{"formula": "Nb4AsP3", "sg": "C2", "case": "+3% uniaxial strain along [010], other dimensions held", "xc": "BLYP", "remark": "doubtful", "density of electronic states g(E) within roughly 0.2 eV on either side of the Fermi level [states/eV per atom]": 0.185}
{"formula": "TaW2Mo2C5", "sg": "P3m1", "case": "at 6 GPa", "xc": "DFT (r2SCAN)", "average volume per atom [Å^3/atom]": 10.4}
{"formula": "LaYAl2O6", "sg": "Fm-3m", "xc": "HSE06@PBE", "computed band gap [eV]": 4.90}
{"formula": "Co2Cu2AlGaAs2", "sg": "Pm", "case": "(100) biaxial strain, ε = -1.2%", "xc": "DFT (PBE)", "unit cell dimension a [angstrom]": 5.854, "b [angstrom]": 3.304, "cell parameter along the c axis [angstrom]": 5.786, "ρ [g/cm³]": 7.293, "mean nearest-neighbour distance [angstrom]": 2.351, "shortest Ga–neighbor distance in the first coordination shell [angstrom]": 2.395}
{"formula": "HfSnS2Te2", "case": "sheet", "xc": "DFT (PBEsol)", "unit cell dimension a [angstrom]": 3.734, "b [angstrom]": 6.795, "mean nearest-neighbour distance [angstrom]": 2.639, "thickness between the outermost atoms [angstrom]": 3.287, "shortest Te–neighbor distance in the first coordination shell [angstrom]": 2.893, "longest Te bond length in the first coordination shell [angstrom]": 2.958}
{"formula": "ZnPtO3", "sg": "Cmcm", "case": "at 4 GPa", "xc": "mBJ", "computed band gap [eV]": 2.30}
{"formula": "Li8HfO6", "sg": "R-3", "xc": "HSE06@PBE", "computed band gap [eV]": 7.36}
{"formula": "Nb2O5", "sg": "Cmmm", "xc": "DFT (PBE)", "remark": "doubtful", "minimum optical phonon frequency ω_min at the Γ point (imaginary modes negative) [1/cm]": -257.3}